Q: What does PBEsol give for GeTiO4 [P-6m2]?
A: The ΔHf is -2.28 eV atom⁻¹.

Task: estimate the PBEsol result for cubic BaTiO3 [Pm-3m] (+0.75% shear strain between [001] and [110]).
Answer: me* 0.55 mₑ
Experiment gives unstrained BaTiO3 (P4mm) an electron mass of 6.5 m_e.

Q: What does SevenNet-0 (machine-learned potential) give for Si5Ge3 [P-43m]?
A: The mean atomic volume is 21.5 A^3/atom.

Task: estimate the r2SCAN result for monoclinic silver orthovanadate (-0.75% biaxial strain in the (001) plane).
Answer: hole effective mass (harmonic mean over directions) 1.250 mₑ, strain energy per atom 0.296 meV atom⁻¹ and mean biaxial stress (tension positive) -0.446 GPa

Task: estimate the SevenNet-l3i5+D3(BJ) (machine-learned potential) result for Sn4S7Se [P3m1].
Answer: K0 33 GPa

Task: estimate the LDA+U result for copper(I) chromite [C2/m] (+2.4% uniaxial strain along [001], other dimensions held).
Answer: magnetic moment per atom 0.00 μB/atom

Task: estimate the PBEsol result for IrNiCu4Ga4 [P4mm] (-0.75% uniaxial strain along [001]).
Answer: mean atomic volume 12.8 A^3/atom

Task: estimate the LDA (VWN) result for MnGaSe2I [P2/m] (remark: not the ground state).
Answer: density of states within about 0.2 eV of the Fermi energy 0.375 states/eV per atom, spin polarization near the Fermi level 2.53 % and largest atomic spin magnetic moment 3.862 μ_B